Sr2Fe2GeO7 (space group P2_1) by PBE+U -> volume 15.4 Å³ per atom